r²SCAN + T-matrix and Boltzmann transport run on B1 magnesium oxide, point defect As_O, charge-neutral paramagnetic centers with 1 unpaired electron, N_def = 1×10^20 cm^-3 (remark: this method missed its lab check; leaves out scattering by the defect's spin or reorientation) finished: 300 K lattice thermal conductivity with phonon MFPs boundary-limited to 20 nm = 14.0 W/m-K, 300 K lattice thermal conductivity with phonon MFPs boundary-limited to 100 nm = 20.1 W/m-K, 300 K lattice thermal conductivity with phonon MFPs boundary-limited to 1000 nm = 26.0 W/m-K
PBEsol (partly with r²SCAN force constants) + T-matrix and Boltzmann transport run on 4H-silicon carbide [P63mc, No. 186], point defect Li_C, 4H, C(k) site, q = +3, off-center Li (vacancy-interstitial-like), no phonon-carrier scattering, orientational average (remark: the same calculation in r2SCAN missed its lab check on dopants that give free carriers; the defect's scattering is probably a little low; from a small supercell, whose images affect the defect strongly) finished: lattice contribution to the thermal conductivity at 300 K with 1 × 10¹⁷ defects per cm³ = 423 W/m-K, k_L (300 K, defect conc. 1e18 cm⁻³) = 402 W/m-K, phonon thermal conductivity at 300 K and a defect density of 1 × 10¹⁹ cm⁻³ = 309 W/m-K, κ_L at 300 K with 1 × 10²⁰ defects/cm³ = 155 W/m-K
r²SCAN + T-matrix and Boltzmann transport run on BN [F-43m], Ge on B's site, charge +1, no free-carrier scattering, 1e20 defects/cm³ (remark: this method missed its lab check on dopants that give free carriers; the defect's scattering is probably a little low) finished: lattice thermal conductivity κ_L at 300 K including only the force-constant perturbation of the defect = 597 W/m-K
PBEsol (partly with r²SCAN force constants) + T-matrix and Boltzmann transport run on zincblende gallium phosphide [F-43m, No. 216], point defect As_Ga, charge-neutral (remark: the same calculation in r2SCAN missed its lab check; from a small supercell, whose images affect the defect strongly; the force constants are rough) finished: lattice contribution to the thermal conductivity at 300 K with 1 × 10¹⁷ defects per cm³ = 94.7 W/m-K, k_L (300 K, defect conc. 1e18 cm⁻³) = 82.3 W/m-K, phonon thermal conductivity at 300 K and a defect density of 1 × 10¹⁹ cm⁻³ = 54.0 W/m-K, κ_L at 300 K with 1 × 10²⁰ defects/cm³ = 26.9 W/m-K, lattice thermal conductivity at 300 K for a defect concentration of 1 × 10²¹ cm⁻³ = 9.78 W/m-K
HSE06 (partly with r²SCAN force constants) + T-matrix and Boltzmann transport run on ZnInGaO4 [R3m], P on O's site, ordered model, (3 Ga + 1 Zn)-coordinated O site, charge +1, P relaxed off the site, no free-carrier scattering, 1e20 defects/cm³, averaged over directions (remark: the same calculation in r2SCAN missed its lab check on dopants that give free carriers; the defect's scattering is probably a little low; the real, disordered material conducts heat much less well) finished: 300 K lattice thermal conductivity with phonon MFPs boundary-limited to 20 nm = 4.69 W/m-K, 300 K lattice thermal conductivity with phonon MFPs boundary-limited to 100 nm = 7.59 W/m-K, 300 K lattice thermal conductivity with phonon MFPs boundary-limited to 1000 nm = 12.4 W/m-K
HSE06 (partly with r²SCAN force constants) + T-matrix and Boltzmann transport run on β-silicon nitride, point defect B_N, N site at Wyckoff 2c (C_3 axis), q = 0, B relaxed off-site, 1×10²⁰ defects/cm³, orientational average (remark: the same calculation in r2SCAN missed its lab check; this method makes the pure crystal's conductivity far too high) finished: 300 K lattice thermal conductivity with phonon MFPs boundary-limited to 20 nm = 19.9 W/m-K, 300 K lattice thermal conductivity with phonon MFPs boundary-limited to 100 nm = 43.5 W/m-K, 300 K lattice thermal conductivity with phonon MFPs boundary-limited to 1000 nm = 86.9 W/m-K
r²SCAN + T-matrix and Boltzmann transport run on zinc-blende AlAs [F-43m], Se on As's site, charge +1, no free-carrier scattering (remark: this method missed its lab check on dopants that give free carriers; the defect's scattering is probably a little low; the change in the bonds probably reaches beyond the atoms calculated) finished: lattice contribution to the thermal conductivity at 300 K with 1 × 10¹⁷ defects per cm³ = 101 W/m-K, k_L (300 K, defect conc. 1e18 cm⁻³) = 100 W/m-K, phonon thermal conductivity at 300 K and a defect density of 1 × 10¹⁹ cm⁻³ = 98.9 W/m-K, κ_L at 300 K with 1 × 10²⁰ defects/cm³ = 87.8 W/m-K, lattice thermal conductivity at 300 K for a defect concentration of 1 × 10²¹ cm⁻³ = 52.9 W/m-K
r²SCAN + T-matrix and Boltzmann transport run on diamond cubic silicon [Fd-3m, No. 227], point defect Ag_i, [defect] = 1×10²⁰ cm⁻³, q = +1, ignoring scattering from mobile carriers (remark: this method missed its lab check on dopants that give free carriers) finished: 300 K lattice thermal conductivity with phonon MFPs boundary-limited to 20 nm = 13.2 W/m-K, 300 K lattice thermal conductivity with phonon MFPs boundary-limited to 100 nm = 25.1 W/m-K, 300 K lattice thermal conductivity with phonon MFPs boundary-limited to 1000 nm = 37.0 W/m-K
r²SCAN + T-matrix and Boltzmann transport run on beta-Ga2O3 [C2/m], As on O's site, threefold (two tetrahedral Ga neighbors) O site, charge +1, no free-carrier scattering, 1e20 defects/cm³, axes b < c < a (remark: this method missed its lab check on dopants that give free carriers; the defect's scattering is probably a little low) finished: lattice contribution to the thermal conductivity parallel to a at 300 K = 11.0 W/m-K, phonon thermal conductivity in the b direction at 300 K = 16.8 W/m-K, κ_lat normal to the ab plane at 300 K = 14.2 W/m-K
PBEsol (partly with r²SCAN force constants) + T-matrix and Boltzmann transport run on alpha-alumina [R-3c, No. 167], point defect Ta_Al, +2 charge state, 1 × 10²⁰ defects per cm³, excluding scattering by free carriers, isotropic average (remark: the same calculation in r2SCAN missed its lab check on dopants that give free carriers; may not be converged in the phonon mesh) finished: κ_lat at 300 K with the defects modeled as pure mass disorder = 26.0 W/m-K
HSE06 (partly with r²SCAN force constants) + T-matrix and Boltzmann transport run on AlSb [F-43m], Sn on Al's site, charge +1, no free-carrier scattering, 1e20 defects/cm³ (remark: the same calculation in r2SCAN missed its lab check on dopants that give free carriers; the defect's scattering is probably a little low) finished: 300 K lattice thermal conductivity with phonon MFPs boundary-limited to 20 nm = 5.23 W/m-K, 300 K lattice thermal conductivity with phonon MFPs boundary-limited to 100 nm = 11.9 W/m-K, 300 K lattice thermal conductivity with phonon MFPs boundary-limited to 1000 nm = 22.4 W/m-K
PBEsol (partly with r²SCAN force constants) + T-matrix and Boltzmann transport run on w-aluminum nitride, point defect Ge_Al, -1 charge state, 1 × 10²⁰ defects per cm³, excluding scattering by free carriers, isotropic average (remark: the same calculation in r2SCAN missed its lab check on dopants that give free carriers; the defect's scattering is probably a little low) finished: lattice thermal conductivity κ_L at 300 K including only the force-constant perturbation of the defect = 113 W/m-K
r²SCAN + T-matrix and Boltzmann transport run on zinc-blende GaAs [F-43m], Co on Ga's site, charge -1, 3 unpaired electrons, no free-carrier scattering (remark: this method missed its lab check on dopants that give free carriers; the defect's scattering is probably a little low; leaves out scattering by the defect's spin or reorientation; the change in the bonds probably reaches beyond the atoms calculated) finished: lattice contribution to the thermal conductivity at 300 K with 1 × 10¹⁷ defects per cm³ = 42.6 W/m-K, k_L (300 K, defect conc. 1e18 cm⁻³) = 42.5 W/m-K, phonon thermal conductivity at 300 K and a defect density of 1 × 10¹⁹ cm⁻³ = 42.0 W/m-K, κ_L at 300 K with 1 × 10²⁰ defects/cm³ = 37.9 W/m-K, lattice thermal conductivity at 300 K for a defect concentration of 1 × 10²¹ cm⁻³ = 23.6 W/m-K
HSE06 (partly with r²SCAN force constants) + T-matrix and Boltzmann transport run on sphalerite-type cadmium telluride, point defect Zn_Cd, charge-neutral (remark: the same calculation in r2SCAN missed its lab check; a lower structure may have been missed; this charge state may not be the stable one) finished: lattice contribution to the thermal conductivity at 300 K with 1 × 10¹⁷ defects per cm³ = 6.62 W/m-K, k_L (300 K, defect conc. 1e18 cm⁻³) = 6.62 W/m-K, phonon thermal conductivity at 300 K and a defect density of 1 × 10¹⁹ cm⁻³ = 6.56 W/m-K, κ_L at 300 K with 1 × 10²⁰ defects/cm³ = 6.11 W/m-K, lattice thermal conductivity at 300 K for a defect concentration of 1 × 10²¹ cm⁻³ = 4.39 W/m-K
PBEsol (partly with r²SCAN force constants) + T-matrix and Boltzmann transport run on monoclinic zirconia, point defect N_O, threefold-coordinated O site, -1 charge state, free-carrier scattering neglected, defect concentration 1×10²⁰ cm⁻³, directionally averaged (remark: the same calculation in r2SCAN missed its lab check on dopants that give free carriers; the defect's scattering is probably a little low; the host's anharmonic force constants fit less well than usual) finished: 300 K lattice thermal conductivity with phonon MFPs boundary-limited to 20 nm = 5.06 W/m-K, 300 K lattice thermal conductivity with phonon MFPs boundary-limited to 100 nm = 7.46 W/m-K, 300 K lattice thermal conductivity with phonon MFPs boundary-limited to 1000 nm = 9.73 W/m-K
PBEsol (partly with r²SCAN force constants) + T-matrix and Boltzmann transport run on zinc-blende BP [F-43m], interstitial Cu, charge +1, no free-carrier scattering (remark: the same calculation in r2SCAN missed its lab check on dopants that give free carriers) finished: lattice contribution to the thermal conductivity at 300 K with 1 × 10¹⁷ defects per cm³ = 489 W/m-K, k_L (300 K, defect conc. 1e18 cm⁻³) = 456 W/m-K, phonon thermal conductivity at 300 K and a defect density of 1 × 10¹⁹ cm⁻³ = 356 W/m-K, κ_L at 300 K with 1 × 10²⁰ defects/cm³ = 181 W/m-K, lattice thermal conductivity at 300 K for a defect concentration of 1 × 10²¹ cm⁻³ = 58.0 W/m-K
HSE06 (partly with r²SCAN force constants) + T-matrix and Boltzmann transport run on cubic indium phosphide [F-43m, No. 216], point defect F_P, neutral, F relaxed off-center, resembling a vacancy-interstitial pair (remark: the same calculation in r2SCAN missed its lab check; rough, as it's largely extrapolated to long waves; rough, as an atom is too loosely held to be harmonic) finished: lattice thermal conductivity at 300 K for a defect concentration of 1 × 10²¹ cm⁻³ = 6.74 W/m-K
HSE06 (partly with r²SCAN force constants) + T-matrix and Boltzmann transport run on cubic diamond (carbon), point defect Zn_i, +2 charge state, excluding phonon scattering by free carriers (remark: the same calculation in r2SCAN missed its lab check on dopants that give free carriers; may not be converged in the phonon mesh; rough, as it's largely extrapolated to long waves; from a small supercell, whose images affect the defect strongly) finished: lattice thermal conductivity at 300 K for a defect concentration of 1 × 10²¹ cm⁻³ = 90.4 W/m-K
HSE06 (partly with r²SCAN force constants) + Boltzmann transport (3- and 4-phonon and isotope scattering) run on bixbyite In2O3 [Ia-3] (remark: not checked against measurements) finished: 300 K lattice thermal conductivity with phonon MFPs boundary-limited to 20 nm = 3.81 W/m-K, 300 K lattice thermal conductivity with phonon MFPs boundary-limited to 100 nm = 6.29 W/m-K, 300 K lattice thermal conductivity with phonon MFPs boundary-limited to 1000 nm = 10.4 W/m-K
HSE06 (partly with r²SCAN force constants) + T-matrix and Boltzmann transport run on diamond-cubic germanium [Fd-3m, No. 227], point defect Hf_Ge, neutral, Hf relaxed off-center, resembling a vacancy-interstitial pair (remark: the same calculation in r2SCAN missed its lab check; rough, as its electronic state depends on the k-points) finished: lattice contribution to the thermal conductivity at 300 K with 1 × 10¹⁷ defects per cm³ = 65.7 W/m-K, k_L (300 K, defect conc. 1e18 cm⁻³) = 60.8 W/m-K, phonon thermal conductivity at 300 K and a defect density of 1 × 10¹⁹ cm⁻³ = 43.3 W/m-K, κ_L at 300 K with 1 × 10²⁰ defects/cm³ = 17.6 W/m-K
PBEsol (partly with r²SCAN force constants) + T-matrix and Boltzmann transport run on cubic aluminum phosphide, point defect In_Al, electrically neutral, 1x10^20 defects/cc (remark: the same calculation in r2SCAN missed its lab check) finished: κ_lat at 300 K with the defects modeled as pure mass disorder = 40.1 W/m-K, lattice thermal conductivity κ_L at 300 K including only the force-constant perturbation of the defect = 75.4 W/m-K
r²SCAN + T-matrix and Boltzmann transport run on monoclinic HfO2 [P21/c], F on O's site, threefold O site, charge -1, no free-carrier scattering, 1e20 defects/cm³, axes a < b < c (remark: this method missed its lab check on dopants that give free carriers; the defect's scattering is probably a little low; the change in the bonds probably reaches beyond the atoms calculated; the host's anharmonic force constants fit less well than usual; sensitive to a small gap between the defect's levels) finished: lattice contribution to the thermal conductivity parallel to a at 300 K = 11.3 W/m-K, phonon thermal conductivity in the b direction at 300 K = 12.4 W/m-K, κ_lat normal to the ab plane at 300 K = 9.75 W/m-K
r²SCAN + T-matrix and Boltzmann transport run on c-boron arsenide, point defect C_As, [defect] = 1×10²⁰ cm⁻³, q = -1, ignoring scattering from mobile carriers (remark: this method missed its lab check on dopants that give free carriers) finished: κ_lat at 300 K with the defects modeled as pure mass disorder = 228 W/m-K, lattice thermal conductivity κ_L at 300 K including only the force-constant perturbation of the defect = 348 W/m-K
PBEsol (partly with r²SCAN force constants) + Boltzmann transport (3- and 4-phonon and isotope scattering) run on tetragonal rutile tin dioxide, mean over all directions (remark: not checked against measurements) finished: 300 K lattice thermal conductivity with phonon MFPs boundary-limited to 20 nm = 10.9 W/m-K, 300 K lattice thermal conductivity with phonon MFPs boundary-limited to 100 nm = 20.7 W/m-K, 300 K lattice thermal conductivity with phonon MFPs boundary-limited to 1000 nm = 31.7 W/m-K
HSE06 (partly with r²SCAN force constants) + T-matrix and Boltzmann transport run on wurtzite zinc oxide, point defect H_O, defects of charge +1, no scattering by free electrons or holes, mean over crystal directions (remark: the same calculation in r2SCAN missed its lab check on dopants that give free carriers; the defect's scattering is probably a little low; rough, as an atom is too loosely held to be harmonic) finished: lattice contribution to the thermal conductivity at 300 K with 1 × 10¹⁷ defects per cm³ = 54.1 W/m-K, k_L (300 K, defect conc. 1e18 cm⁻³) = 53.2 W/m-K, phonon thermal conductivity at 300 K and a defect density of 1 × 10¹⁹ cm⁻³ = 47.2 W/m-K, κ_L at 300 K with 1 × 10²⁰ defects/cm³ = 28.9 W/m-K, lattice thermal conductivity at 300 K for a defect concentration of 1 × 10²¹ cm⁻³ = 10.8 W/m-K
PBEsol (partly with r²SCAN force constants) + T-matrix and Boltzmann transport run on wurtzite indium nitride [P63mc, No. 186], point defect As_In, +2 charge state, 1 × 10²⁰ defects per cm³, excluding scattering by free carriers, isotropic average (remark: the same calculation in r2SCAN missed its lab check on dopants that give free carriers; the defect's scattering is probably a little low; the host's gap nearly or wholly closes in this functional) finished: 300 K lattice thermal conductivity with phonon MFPs boundary-limited to 20 nm = 9.23 W/m-K, 300 K lattice thermal conductivity with phonon MFPs boundary-limited to 100 nm = 20.0 W/m-K, 300 K lattice thermal conductivity with phonon MFPs boundary-limited to 1000 nm = 38.4 W/m-K
PBEsol (partly with r²SCAN force constants) + T-matrix and Boltzmann transport run on wurtzite beryllium oxide [P63mc, No. 186], point defect C_Be, +2 charge state, 1 × 10²⁰ defects per cm³, excluding scattering by free carriers, isotropic average (remark: the same calculation in r2SCAN missed its lab check on dopants that give free carriers; the defect's scattering is probably a little low) finished: lattice thermal conductivity κ_L at 300 K including only the force-constant perturbation of the defect = 195 W/m-K
PBEsol (partly with r²SCAN force constants) + T-matrix and Boltzmann transport run on zincblende gallium antimonide, point defect Ge_Sb, [defect] = 1×10²⁰ cm⁻³, q = -1, ignoring scattering from mobile carriers (remark: the same calculation in r2SCAN missed its lab check on dopants that give free carriers; the defect's scattering is probably a little low; the host's gap nearly or wholly closes in this functional) finished: 300 K lattice thermal conductivity with phonon MFPs boundary-limited to 20 nm = 3.81 W/m-K, 300 K lattice thermal conductivity with phonon MFPs boundary-limited to 100 nm = 8.35 W/m-K, 300 K lattice thermal conductivity with phonon MFPs boundary-limited to 1000 nm = 16.8 W/m-K
r²SCAN + T-matrix and Boltzmann transport run on wurtzite gallium nitride [P63mc, No. 186], point defect Sb_Ga, neutral defects, 1 × 10²⁰ cm⁻³, directionally averaged (remark: this method missed its lab check) finished: 300 K lattice thermal conductivity with phonon MFPs boundary-limited to 20 nm = 15.4 W/m-K, 300 K lattice thermal conductivity with phonon MFPs boundary-limited to 100 nm = 30.9 W/m-K, 300 K lattice thermal conductivity with phonon MFPs boundary-limited to 1000 nm = 50.3 W/m-K